When LaAg2Ga2 (#139) is calculated with DFT (PBEsol), the enthalpy of formation is -0.45 eV/atom. When Pb2BiTaO6 (#12) is calculated with DFT (PBEsol), the enthalpy of formation is -1.81 eV/atom.